r²SCAN molecular dynamics gives one impact of a neutral 6.8 eV Xe atom on clean (111) surface of platinum (approach at 45° from perpendicular, extrapolated incoming path passing two first-layer Pt atoms at 0.88 and 1.29 Å, target temperature 0 K) (remark: one trajectory, not a mean) a maximum depth reached by the incident Xe (zero at the highest slab atom, positive into the slab) of -1.84 Å, a projectile–Pt distance of closest approach of 2.14 Å and a maximum Pt recoil energy in the slab of 2.04 eV.